Computed values

[HSE06] KZn4As2P [P4/mmm, tetragonal]: calculated direct band gap = 0.71 eV
[r2SCAN] Zr8N5 [P-4m2]: elongation of the equilibrium morphology = 1.01, flatness of the equilibrium crystal shape = 1, relative area of the most exposed facet family in the Wulff construction = 57 %, area-weighted mean surface energy from the Wulff construction = 1.73 J/m^2, E_form (5 nm NP) = -1.296 eV/atom
[optB86b-vdW] Ta2S [Cmcm, orthorhombic], non-spin-polarized: formation enthalpy = -0.61 eV/atom
[HSE06] KGaSi2S6 [P1, triclinic]: mean atomic volume = 23.6 Å3/atom
[r2SCAN] Heusler Ni2TiGa: net spin moment = 0.00 μ_B/atom
[r2SCAN] Ta3In(331) slab [Fm-3m, cubic]: surface energy per unit area = 2.18 J/m^2
[r2SCAN] CuRuO4 [Cmmm, orthorhombic]: incompressibility = 206 GPa
[the study of a defect in HSE06 (in r2SCAN's lattice)] Ba3Ho2O6 [I4/mmm, tetragonal], F_O (remark: 4f levels left out): ionisation energy of the defect's deepest level with respect to the nearer band edge (HSE06) = 0.71 eV, dopant donor ionisation energy from the conduction-band edge calculated with HSE06 = 0.71 eV